[r2SCAN+rVV10 with HSE06 band edges] ordered InAs0.75P0.25 (Pmm2, No. 25), As-on-P antisite (AsP), in the growth that favours it most: formation energy with Fermi level in mid gap = 0.03 eV
[HSE06] (0 1 0) SrAlB3O7 surface (Cmme, No. 67), SrO termination above B, from the bulk band edges: ionization energy = 5.51 eV
[r2SCAN] (1 3 1) YNiGe3 surface (Cmmm, No. 65), NiGe3 termination above 2 Y: tensile surface stress averaged over directions = 0.1 N/m
[r2SCAN] L12 Ni3Ge, dilute P impurity (remark: it replaces Ge; with a chemical potential of -0.98 eV for the replaced atom): heat of solution from its element = -1.03 eV
[r2SCAN+U] (0001) NiMnF6 surface (R-3, No. 148), a half layer of Ni termination above 3 F, from the bulk band edges: electron affinity = 7.74 eV
[HSE06] baddeleyite-type HfO2, Hf vacancy neighboring W at the Hf position (VHf–WHf) (remark: the host may rearrange around W_Hf–v_Hf(+1); W_Hf–v_Hf can rearrange into a lower defect): net spin moment (charge +1) = 1 μB
[r2SCAN] AgPdZr2F11 (C2/m, No. 12), neutral Ag vacancy (VAg), Ag-rich: formation energy = 0.87 eV
[r2SCAN+rVV10] (1 0 0) TiS3 surface (P21/m, No. 11), S termination above S and Ti: calculated gap at face = 0.48 eV